First-principles data

With B1WC, we obtain for BaAgAuSe₂ (Cmme) (using the BaAgAuS₂ cell parameters) a theoretical E_gap of 1.3 eV.